Simulation summary

When MoCoNi2 (Cmcm, #63) is calculated with r²SCAN, the cell volume per atom is 11.4 A^3/atom. When a substitutional Cd impurity at the Al site in CrCuAl (P4/nmm, #129) (1 in 8) is calculated with PET-OMAD-S (machine-learned potential), the energy of substitution is 1.42 eV.